Calculated properties

[B3LYP-D4/C-PCM] first transition state in the aqueous cleavage of the Si-N bond of SiH(OH)2-NHSiH3 (a cluster model of silicon nitride) by two HF, 3 further explicit waters, etchant at 1 mol/L, its parts already together, associative path; at this point: Si-F forms: Si–N(leaving group) distance = 1.855 angstrom, imaginary frequency magnitude = 86 cm-1, length of the forming Si–F bond = 2.522 angstrom, attack angle relative to the bond to the leaving group = 172 degrees
[B3LYP-D4/C-PCM] the second transition state in the aqueous cleavage of the Si-N bond of Si(NH2)3-N(SiH3)2 (a cluster model of silicon nitride) by water (helped by acetic acid), 3 further explicit waters, etchant at 1 mol/L, associative path; at this point: H transfer: Si–N(leaving group) distance = 1.768 angstrom, imaginary frequency magnitude = 717 cm-1
[B3LYP-D4/C-PCM] the fourth transition state in the aqueous cleavage of the Si-N bond of Si(SiH3)2(NH2)-NHSiH3 (a cluster model of silicon-rich nitride) by water (helped by H3PO4), 3 further explicit waters, etchant at 1 mol/L, associative path; at this point: H transfer: Si–N(leaving group) distance = 2.040 angstrom, imaginary frequency magnitude = 662 cm-1